crystal	symmetry	system	functional	result
cubic W	Im-3m	C_i-O_i defect pair, 108-site supercell, 3.63 Å apart, sharing 1 host neighbour, C beside 6 W, O beside 4 W	r2SCAN meta-GGA	change in the relaxation volume on pairing -0.2 Å³; largest displacement of a host atom 0.37 Å; Bader charge of C -1.66 e; shortest C-W distance 1.95 Å; Bader charge of O -1.27 e; shortest O-W distance 1.96 Å
cubic Ir	Fm-3m	substitutional-interstitial Cu-N pair (Cu on the Ir site), 108-site supercell, 1.83 Å apart, sharing no host neighbours, N beside 3 Ir	r2SCAN meta-GGA	change in the relaxation volume on pairing -1.3 Å³; largest displacement of a host atom 0.21 Å; Bader charge of Cu 0.52 e; shortest Cu-Ir distance 2.56 Å; displacement of Cu off the lattice site 0.24 Å; Bader charge of N -0.86 e
Ru	P63/mmc	B-C pair (interstitial B and interstitial C), 96-site supercell, 4.28 Å apart, sharing no host neighbours, B beside 6 Ru, C beside 6 Ru	r2SCAN meta-GGA	change in the relaxation volume on pairing 0.1 Å³; largest displacement of a host atom 0.13 Å; Bader charge of B -0.04 e; shortest B-Ru distance 2.02 Å; Bader charge of C -0.84 e; shortest C-Ru distance 2.00 Å
cubic Mo	Im-3m	substitutional-interstitial Si-N pair (Si on the Mo site), 108-site supercell, 2.72 Å apart, sharing no host neighbours, N beside 5 Mo	r2SCAN meta-GGA	change in the relaxation volume on pairing 1.6 Å³; largest displacement of a host atom 0.33 Å; Bader charge of Si -0.44 e; shortest Si-Mo distance 2.60 Å; displacement of Si off the lattice site 0.24 Å; Bader charge of N -1.45 e